DFT results

- vacancy-compensated Ca-doped Pca2₁ Hf₀.₅Zr₀.₅O₂, Ca on 3.12% of cation sites and vacancies on 1.56% of O sites, (111) layer under equibiaxial strain of -1%, one Zr₁₆Hf₁₅CaO₆₃ special quasi-random cell, domain-wall-free switching through Pbcm with oxygen displaced across the cation layers: r²SCAN+rVV10 (remark: not checked against measurements) ferroelectric switching barrier 146.3 meV per formula unit, energy offset of the reversed-polarization state from the starting state, without dopant migration 1.2 meV per formula unit, spontaneous polarization P_s (half the switched charge along c) 65.0 μC cm⁻², spontaneous polarization in the film thickness direction 38.3 μC cm⁻²
- amorphous multicomponent oxide with In, Ga and Zn cations in a mole ratio of 1:1:2, O atom (neighbours Zn at 1.96 Å (which has 4 O), Zn at 2.07 Å (4 O), In at 2.08 Å (5 O), In at 2.15 Å (5 O); 2.89 Å from the defect) at interstitial H (charge -1; as H on metal; nearest metals Ga at 1.6 Å, Zn at 2.1 Å, Zn at 3.0 Å, In at 3.2 Å and Zn at 3.3 Å): LAK ΔSCF on r²SCAN geometries (remark: not checked against measurements; a learned potential made the glass; usually not the lowest form at this charge; includes a lasting rearrangement of the glass; without the cell's charged background, about 0.2 eV higher per unit of positive charge) O 1s core-level binding energy shift relative to the O average in the defect-free film 0.05 eV
- Si(110), with one H on each top Si atom, reaction Si-H* + SnCl4 → Si-Cl* + SnHCl3, 1.25 nm² cell, gas at 10 Pa: transition-state theory on rev-vdW-DF2//r²SCAN+rVV10 (remark: this method missed its lab check on sticking probabilities) Arrhenius E_a of the reaction from the adsorbed state at 250 °C 1.21 eV, log10 of the rate constant from the adsorbed state in s⁻¹ at 250 °C 0.5, log10(k_rev/s⁻¹) at 250 °C -1.3, decadic logarithm of the reaction probability per incident molecule at 250 °C -13.3
- the gas-phase reaction LaCp2Et → LaCp2 + Et: CCSD(T)//PBE0-D3(BJ) (remark: not checked against measurements; a large T1 diagnostic) bond dissociation enthalpy at 298 K 262.8 kJ/mol
- Ir (Fm-3m), free-standing 0.67 nm thick (111) film, 3 atomic layers, with 7.8 N atoms/nm² adsorbed in an ordered layer on the top face: r2SCAN (remark: the adsorbed layer is unstable against desorbing as molecules) density of states at the Fermi energy per conductor atom 0.931 states/(eV atom)
- ceria (CeO2) (Fm-3m), interstitial Ta, in the growth that favours it most, with chemical potentials relative to the elements of -3.22 eV for Ta: r²SCAN with HSE06 band edges (remark: a lower state may be missing; an unsure finite-size correction; not checked against measurements) defect formation energy at the valence band maximum (q = +5) -8.62 eV, defect formation energy at the valence band maximum (q = +4) -6.59 eV, defect formation enthalpy with the Fermi energy at midgap 0.45 eV
- cubic strontium titanate, copper substituting for strontium: r²SCAN with HSE06 band edges (remark: this method missed its lab check on levels) ZPL position for electron capture by a center of charge +1 1.98 eV, relaxation energy for electron capture in charge state +1 1.04 eV, mean phonon energy ħω for electron capture at q = +1 73 meV, lower-bound Huang-Rhys factor for capture of an electron by the defect with charge +1 14.3, classical nonradiative multiphonon (NMP) barrier for electron capture in charge state +1 0.21 eV, PL FWHM (300 K, electron capture, initial charge +1) 0.69 eV
- vacancy-compensated Gd-doped Pca2₁ ZrO₂, Gd on 6.25% of cation sites and vacancies on 1.56% of O sites, (001) film with ε_xx = ε_yy = +2% in the film plane, one Zr₃₀Gd₂O₆₃ SQS supercell, homogeneous reversal, former spacer layers carrying the polarization afterwards and former polar layers acting as spacers: PBEsol (remark: the same calculation in r2SCAN+rVV10 missed its lab check; real films switch at far lower fields) E_c,int from the path's maximum slope, forward direction 22.1 MV/cm, theoretical intrinsic coercivity from the steepest slope of the polarization-reversal path, backward 21.6 MV/cm
- α-cristobalite SiO2(101) with 4.9 single silanols per nm², band of the bend of CH bonded to two C and Ru (mixed with the C-C stretch of CH bonded to two C and Ru; umbrella of CH3 bonded to C; the highest in wavenumber of 5 such; 2 modes per cell) at the reacting site after the step O-H* + Ru(EtCp)(dmpd) → O-Ru(EtCp)* + Hdmpd (dmpd = 2,4-dimethylpentadienyl), 1.6 nm² cell: PBEsol (remark: not checked against measurements; the product may have lower forms; rough, from few k-points) IR intensity per cell summed over both in-plane directions 2.7 km/mol
- short-circuited Ru(0001)/ZrO₂(001)/Ru(0001) capacitor with a polar Pca2_1 film, 8 cation layers, hexagonal close-packed Ru strained into lattice match with the film, sharp-interface monodomain model, P relative to Fm-3m fluorite: r²SCAN+rVV10 (remark: not checked against measurements; the electrode is strained by up to 5.5%) out-of-plane polarization at the film center normalized to the bulk value 109 %
- gas-phase reaction [Zn(NiPr2)2]2 → 2 Zn(NiPr2)2: r²SCAN-D4//PBE0-D3(BJ) (remark: not checked against measurements) dissociation enthalpy at 298 K 67.4 kJ/mol
- ZB gallium arsenide, chlorine substituting for arsenic, charge +1, spin 1/2, about C3v symmetry, nucleus: As with 4 Ga at 2.44 to 2.46 Å, 2.46 Å from the atom with the most spin, mean of 3 alike: r²SCAN on HSE06 geometries (remark: this charge is never the stable one) ⁷⁵As nuclear quadrupole coupling constant -11.5 MHz, site spin magnetisation (Voronoi-cell integration) 0.056 electrons